DFT results

| Crystal | Case | Functional | Remark | Initial-state Ga 1s core-level binding energy shift relative to the Ga average in the defect-free film [eV] | Initial-state Ga 1s core-level binding energy shift relative to the same atom in the defect-free structure [eV] |
|---|---|---|---|---|---|
| amorphous InGaZnO4 | Ga atom (bonded to 5 O; 3.53 Å from the defect) at interstitial H (charge -1; as H on metal; nearest metals Zn at 1.6 Å, In at 2.1 Å, Zn at 2.8 Å, In at 3.0 Å and Ga at 3.3 Å) | DFT (r2SCAN) | not checked against measurements; a learned potential made the glass; usually not the lowest form at this charge; without the cell's charged background, about 0.2 eV higher per unit of positive charge; with the core hole its sign may differ | -0.27 | 0.04 |